Calculated properties

1. Ga3N2P (Cm), As substituting for N (site 3 of 4), 1 in 12: DFT-r2SCAN lattice constant a 12.84 Å, lattice constant b 3.451 Å, lattice constant c 8.162 Å, mean distance from the doped site to its 4 nearest neighbours 2.329 Å, change in volume per atom 4.255 %
2. BaMgCuAs2 (I-4m2), (100) surface, 6.3 Å film: WC work function 2.82 eV
3. SrCu$_{2}$B$_{2}$O$_{6}$ (I4/mcm, no. 140), $\mathrm{Sb_{Cu}}$ center, sublattice concentration 1/8: DFT-PBEsol (remark: not the ground state; doubtful: two programs disagree under PBEsol) net spin moment of the cell 6 μB, largest spin moment on one atom 0.564 μB
4. CrMnAs (P4/nmm, no. 129): HSEsol density of states within about 0.4 eV of the Fermi level 0.090 states/eV per atom, largest spin moment on one atom 4.369 μB; vs experimental value: CrMnAs (Cu2Sb type, P4/nmm): ordered moment = 3.14 μB (for Mn, M(II) site, mainly Mn)
5. Ni, $\mathrm{Ga_{Ni}}$ center, sublattice concentration 1/27: MACE-MPA-0 (machine-learned potential) substitution energy -0.96 eV
6. Ni$_{2}$AgSn$_{4}$ (R$\bar{3}$m, no. 166), (10$\bar{1}$1)-oriented surface, thickness t = 10.9 Å: DFT-PBEsol surface energy 0.89 J/m²
7. FrZnBi (P$\bar{6}$m2, no. 187), (11$\bar{2}$0)-oriented surface, thickness t = 11.7 Å: DFT-HSE06 electron affinity 2.76 eV
8. ZrCuGa (Pnma, no. 62), (100)-oriented surface, thickness t = 12.9 Å: DFT-r2SCAN calculated band gap 0.00 eV
9. FeCo$_{3}$Pd$_{2}$ (P3m1, no. 156), (11$\bar{2}$0)-oriented surface, thickness t = 5.2 Å: DFT-PBEsol mean distance to the nearest neighbour 2.399 Å, distance between the film's outermost nuclei 4.182 Å, shortest distance between two atoms 2.284 Å
10. La$_{4}$AgZn$_{2}$Al (R$\bar{3}$m, no. 166), $\mathrm{Si_{Al}}$ center, sublattice concentration 1/4: r2SCAN+D3(BJ)-ATM+SOC density of states within about 0.4 eV of the Fermi level 0.900 states/eV per atom
11. Ge2Si5 (I-4m2), neutral Ge vacancy (site 1 of 2), 70-atom cell, Ge-rich: DFT-PBEsol formation energy 2.90 eV
12. ordered Sn$_{0.4}$Si$_{0.1}$Ge$_{0.5}$ (Cm, no. 8), $\mathrm{Si_{Ge}}$[0] center (site 5 of 5), 30-atom cell, chemical potentials of the pure elements: DFT-PBEsol formation energy 0.17 eV
13. HgMnO3 (R-3), neutral Hg-on-Mn antisite, 40-atom cell, from the pure elements: DFT-PBEsol (remark: doubtful) formation energy 6.05 eV
14. Co$_{7}$Ag (P1, no. 1), $\mathrm{Cd_{Ag}}$ center, sublattice concentration 1/4: DFT-r2SCAN substitution energy 0.03 eV
15. ScIn2CrO6 (R3): AK13 electron effective mass 1.33 electron masses
16. ReNb2TaS8 (Imm2, no. 44): r2SCAN+D3(BJ) density of states within about 0.4 eV of the Fermi level 0.378 states/eV per atom
17. hexagonal HgO, $\mathrm{Cd_{Hg}}$ center, sublattice concentration 1/12: HSE06+D3 calculated widest gap near the Fermi level 2.245 eV, calculated gap between filled and empty levels 2.245 eV; vs experimental value: undoped HgO (montroydite, Pnma): band gap = 1.9 eV
18. TaNO (I41md), (110) surface, 9.7 Å film: WC (remark: doubtful: it includes the strain energy of another functional's geometry) surface energy 1.84 J/m²
19. Sc5In3N8 (Pmmm), neutral Sc vacancy (site 1 of 2), 32-atom cell, from the pure elements: MACE-MPA-0 (machine-learned potential) formation energy 6.72 eV
20. TiV$_{2}$N (P4/nmm, no. 129): DFT (LDA) density of states within about 0.4 eV of the Fermi level 0.826 states/eV per atom
21. KFeCl$_{4}$ (P2$_{1}$/c, no. 14), (001)-oriented surface, thickness t = 14.6 Å: DFT-r2SCAN electron affinity 5.60 eV
22. NaCu$_{4}$S$_{4}$ (P$\bar{3}$m1, no. 164): DFT-r2SCAN lattice constant a 3.795 Å, lattice constant c 12.05 Å; vs experimental value: a = 3.83, c = 12.07 Å
23. ordered Sr$_{0.75}$Ca$_{0.25}$F$_{2}$ (I4/mmm, no. 139), $\mathrm{Ag_{Ca}}$ center, sublattice concentration 1/4: DFT-r2SCAN net spin moment of the cell 1 μB, largest spin moment on one atom 0.582 μB
24. ZnGaNO (Pmc2$_{1}$, no. 26), (010)-oriented surface, thickness t = 11.2 Å: DFT-PBEsol ionization energy 5.92 eV